First-principles data

[r2SCAN+rVV10] BaLa3Ga4 in Pmmn, (001) surface: electron work function = 2.27 eV
[r2SCAN meta-GGA] Zr3C2Cl2 in R-3m, (0001) surface: electron work function = 4.17 eV
[r2SCAN meta-GGA] ZrPd6Zn(100) in P4/mmm: electron work function = 4.67 eV
[GGA-PBEsol] ZrIr(211) in Pnma: electron work function = 4.06 eV
[r2SCAN meta-GGA] Pr3Cu4Sn4 in Immm, (114) surface: electron work function = 3.80 eV
[r2SCAN meta-GGA] Ir5Si4 in P21/m, (110) surface: electron work function = 4.85 eV
[r2SCAN meta-GGA] Sr4HfIr2TaO12 in P-1, (-112) surface: electron work function = 4.42 eV
[r2SCAN meta-GGA] Sc2C3(112) in I4/mmm: electron work function = 3.10 eV
[GGA-PBEsol] Ti3CuAu2 in Pmma, (021) surface: electron work function = 4.00 eV
[r2SCAN meta-GGA] Cr5B6(131) in Cmmm: electron work function = 4.99 eV
[r2SCAN meta-GGA] Hf5C4N(105) in Immm: electron work function = 3.44 eV
[r2SCAN meta-GGA] Sc2Os in Pnma, (201) surface: electron work function = 3.27 eV